First-principles data

HISS predicts that the (100) surface of MgHg2Zn2Se5 (I-4m2) (4.2 Å film) has a calculated minimum direct band gap of 2.835 eV. HSE12s predicts that Na2Pb2S3 (C2/m, monoclinic) has a calculated minimum direct band gap of 2.070 eV and a hole effective mass mh* harmonically averaged over directions of 0.460 m₀. r2SCAN+D3(BJ) gives a two-dimensional structure of HfPt2S6 (R-3, rhombohedral) (3 layers) a calculated minimum direct band gap of 1.627 eV. optPBE-vdW gives a two-dimensional structure of SnTeS4 (P2/m, monoclinic) (2 layers) a calculated minimum direct band gap of 1.149 eV.